Computed values

amorphous indium gallium zinc oxide with an atomic ratio of In:Ga:Zn = 3:1:2, In atom (bonded to 6 O; 3.87 Å from the defect) at interstitial H (charge +1; as a hydroxyl; nearest metals Zn at 2.3 Å, Ga at 2.4 Å, Zn at 2.7 Å, In at 2.8 Å and Ga at 2.9 Å) by r²SCAN (remark: not checked against measurements; a learned potential made the glass; without the cell's charged background, about 0.2 eV higher per unit of positive charge; with the core hole its sign may differ) → initial-state In 1s core-level binding energy shift relative to the In average in the defect-free film 0.89 eV, In 1s binding energy shift without final-state effects, relative to the same atom in the absence of the defect 0.01 eV
gaseous CoCp(CO)2⁺, doublet, cation of: dicarbonyl(cyclopentadienyl)cobalt by ωB97X-D3(BJ) → zero-point energy 2.792 eV
Hf–Au pair (neutral atoms, isolated), pair potential normalized to the Coulomb repulsion of the bare nuclei, lowest electronic state obtained by scalar-relativistic r²SCAN (remark: not checked against measurements) → screening function χ at an internuclear separation of 0.45 Å 0.0413, screening function χ at an internuclear separation of 0.5 Å 0.0323, screening function χ at an internuclear separation of 0.6 Å 0.0196, screening function χ at an internuclear separation of 0.7 Å 0.0125, screening function χ at an internuclear separation of 0.8 Å 0.00816, screening function χ at an internuclear separation of 0.9 Å 0.00540
α-quartz SiO2(0001) with 9.7 F per nm², etch step (*O)SiF3 + HF(g) → *OH + SiF4(g) (HF breaking the last Si-O back bond; once the site has reacted with 1 HF), 1.44 nm² cell by r²SCAN+rVV10 → Si-F distance at the transition state (a bond that the reaction forms) 1.90 Å, O-H distance at the transition state (a bond that the reaction forms) 1.20 Å, scissile F–H bond length in the transition structure 1.17 Å, scissile Si–O bond length in the transition structure 1.75 Å, lower limit on the imaginary-mode frequency νi at the saddle point 773 1/cm